First-principles data

intergranular W in hcp Ru (Σ7 (0001) twist boundary), substituted for Ru, areal solute concentration 0.75 atoms/nm²
functional: DFT-r2SCAN
d_min(W-Ru): 2.66 Å
q_Bader(W solute): 0.85 e
Δδ_n (normal expansion, relative to clean GB): 0.01 Å